Simulation summary

With PBEsol, we obtain for the band of the O-H stretch of hydrogen-bonded OH bonded to Si (one mode per cell) at the reacting site after the step O-H* + HfCp2Cl2 → O-Hf(C5H5)2Cl* + HCl on α-cristobalite SiO2(101) slab bearing 4.9 single silanols (≡Si-OH) per square nanometer of surface (1.6 nm² cell) (remark: such values missed their lab check in r2SCAN+rVV10; the product may have lower forms) a band position (harmonic approximation) of 3367 cm-1.